DFT results

## cubic Ru2 Sn1 Zr1 in Fm-3m, temperature: 300
r2SCAN+rVV10 results
τ_4ph⁻¹/τ_tot⁻¹ for heat-carrying modes (r2SCAN-BTE, T = 300 K): 8.2 %
cutoff MFP giving half of the total lattice thermal conductivity at 300 K by the BTE with the r2SCAN meta-GGA: 38.1 nm
isotope effect P = κ_pure/κ_nat − 1 on the lattice thermal conductivity at 300 K in vdW-corrected r2SCAN: 39.2 %

## tetragonal B1 Mn2 N4 P1 in I-4, temperature: 300
DFT-r2SCAN results
τ_4ph⁻¹/τ_tot⁻¹ for heat-carrying modes (r2SCAN-BTE, T = 300 K): 3.5 %
cutoff MFP giving half of the total lattice thermal conductivity at 300 K by the BTE with the r2SCAN meta-GGA: 293.9 nm